{"formula": "monoclinic Li₂NaNi₂O₄", "sg": "C2/m, #12", "xc": "DFT-r2SCAN", "enthalpy of formation [eV/atom]": -1.54}
{"formula": "orthorhombic HgISbZn", "sg": "Pmma, #51", "xc": "HSE06+D3", "enthalpy of formation [eV/atom]": -0.21}
{"formula": "hexagonal PdTbTl", "sg": "P6̄2m, #189", "xc": "DFT-r2SCAN", "enthalpy of formation [eV/atom]": -0.74}
{"formula": "triclinic Cs₆S₃₀SbSi₆Ta₅", "sg": "P1, #1", "xc": "HSEsol", "enthalpy of formation [eV/atom]": -1.04}
{"formula": "tetragonal Hf₃InPd₅", "sg": "P4/nmm, #129", "xc": "DFT-r2SCAN", "enthalpy of formation [eV/atom]": -0.72}
{"formula": "tetragonal As₄W₅", "sg": "I4/m, #87", "xc": "DFT-PBEsol", "enthalpy of formation [eV/atom]": -0.07}
{"formula": "trigonal As₂F₆Hg₆S₂Si", "sg": "P3m1, #156", "xc": "r2SCAN+rVV10", "enthalpy of formation [eV/atom]": -1.46}
{"formula": "monoclinic Al₃Au₁₆Be₁₂Cd₂Cu₂Ir₁₀", "sg": "Cm, #8", "xc": "DFT-r2SCAN", "enthalpy of formation [eV/atom]": -0.42}
{"formula": "rhombohedral GaPSi₆", "sg": "R3m, #160", "xc": "DFT-r2SCAN", "enthalpy of formation [eV/atom]": -0.03}
{"formula": "NiGaF7", "sg": "P-1", "xc": "r2SCAN+rVV10", "enthalpy of formation [eV/atom]": -2.14}
{"formula": "rhombohedral Ca₄HfO₆", "sg": "R3̄c, #167", "xc": "DFT-r2SCAN", "enthalpy of formation [eV/atom]": -3.29}
{"formula": "Ag2Cd3Br8", "sg": "R-3m", "xc": "r2SCAN+rVV10", "enthalpy of formation [eV/atom]": -0.82}
{"formula": "triclinic Bi₂O₄₈Sr₁₆Ti₁₁Zr₃", "sg": "P1, #1", "xc": "r2SCANh", "enthalpy of formation [eV/atom]": -3.28}
{"formula": "monoclinic Au₂Ir₂RhZr", "sg": "C2/m, #12", "xc": "DFT-r2SCAN", "enthalpy of formation [eV/atom]": -0.47}
{"formula": "monoclinic BeNiO₃", "sg": "C2/m, #12", "xc": "r2SCAN+rVV10", "enthalpy of formation [eV/atom]": -1.68}
{"formula": "DySbO3", "sg": "Pnma", "xc": "DFT-r2SCAN", "enthalpy of formation [eV/atom]": -2.58}